DFT results

- bare cubic-phase TaN(100) with a distortion, full inhibitor layer of pyridine (bound by pyridine → C5H4N* + ½ H2), surface cell area 1.54 nm², 5.2 molecules nm⁻²: r²SCAN+rVV10 (remark: its electronic state is in doubt; r2SCAN+rVV10's magnetism here may be an artefact) maximum pinhole diameter after loss of the most weakly bound molecule 2.0 angstrom, surface coverage θ from the molecules' van der Waals radii 0.97, D_max of the openings in the layer 0.8 angstrom, average layer height above the surface, taken at the molecules' uppermost atoms 4.9 angstrom
- wz-CoO(0001) with 5.7 bridging OH nm⁻², as a model of the native oxide on cobalt, full inhibitor layer of ethanol (bound by EtOH + OH* → C2H5O* + H2O), surface cell area 1.40 nm², 5.7 molecules nm⁻²: r²SCAN+rVV10 maximum pinhole diameter after loss of the most weakly bound molecule 1.7 angstrom, surface coverage θ from the molecules' van der Waals radii 0.92, D_max of the openings in the layer 1.2 angstrom, average layer height above the surface, taken at the molecules' uppermost atoms 2.9 angstrom
- amorphous HfO2 with 6.7 OH/nm², full inhibitor layer of octylphosphonic acid (bound by OctPO3H2 + OH* → PC8H17O3* + H* + H2O), surface cell area 1.19 nm², 5.0 molecules nm⁻²: r²SCAN+rVV10 (remark: one patch of a glass that a learned potential made; sensitive to the site; the first product reacted further) maximum pinhole diameter after loss of the most weakly bound molecule 0.2 angstrom
- bare TiN(100), full inhibitor layer of (dimethylamino)dimethyl(octyl)silane (bound by SiMe2(nOct)(NMe2) → SiC12H28N* + ½ H2), 1.78 nm² cell, 1.1 molecules per nm²: r²SCAN+rVV10 (remark: this layer may not form) maximum pinhole diameter after loss of the most weakly bound molecule 7.2 angstrom, surface coverage θ from the molecules' van der Waals radii 0.84, D_max of the openings in the layer 2.3 angstrom, average layer height above the surface, taken at the molecules' uppermost atoms 5.7 angstrom